{"formula": "Nb2CN", "sg": "R-3m", "case": "(10-10) surface, 4.5 Å film", "xc": "PBEsol", "surface formation energy [J/m2]": 3.05}